DFT results

Formula & Functional & Remark & Reaction energy at infinite separation of the adsorbed species [eV] \\
\hline
elementary step RuCl2(CO)3* + Al* → RuCl(CO)3* + AlCl* on Ru(0001) & rev-vdW-DF2 & this method puts whole depositions too far uphill & -0.99 \\